- Ga-site Sn near the a-Al2O3/a-InGa3Zn2O8 interface, a-InGa3Zn2O8 side of interface 1, d = 0.7 Å: HISS (remark: one site in one model; the glass itself may hold the carrier; includes a wider rearrangement of the stack; the same calculation in HSE06 missed its lab check) (+1/-1) charge transition level above the VBM of amorphous InGa3Zn2O8 3.49 eV
- hydrogen interstitial close to the amorphous HfO2/amorphous InGa3Zn2O8 interface, 3.3 Å from interface 2 in a-InGa3Zn2O8, bonded to 1 O for q = +1 and to 1 O for q = -1: HISS (remark: one site in one model; a metastable level in HSE06; the glass itself may hold the carrier; includes a wider rearrangement of the stack; the H stays a proton, with its electrons on the stack's own atoms; not converged with the cell's size; a charge may be bound only by the small cell; the same calculation in HSE06 missed its lab check) (0/-1) charge transition level above the VBM of amorphous InGa3Zn2O8 3.65 eV